At the r²SCAN level, AuSnSb (F-43m) (remark: doubtful) shows a total-energy difference E − E_P-43m of 0.53 meV atom⁻¹.